Simulation summary

With r2SCAN, we obtain for GaSb in R-3m a lattice constant a of 4.344 Å and a lattice constant c of 21.35 Å.
With r2SCAN, we obtain for monoclinic AgCuGa₂Se₂Te₂ in C2 a lattice constant a of 8.430 Å, a lattice constant b of 11.62 Å and a lattice constant c of 5.944 Å.
With r2SCAN+D3(BJ), we obtain for triclinic Hf₂Pt₃Se₅Te₅ in P1 a lattice constant a of 3.811 Å, a lattice constant b of 6.332 Å and a lattice constant c of 16.22 Å.
Calculations on MgY2MnB in P4/mmm with r2SCAN yield a lattice constant a of 5.198 Å, a lattice constant c of 4.083 Å, a density of 4.032 g/cm³, a mean distance to the nearest neighbour of 2.517 Å and a mean distance from Mn to its 2 nearest neighbours of 2.042 Å.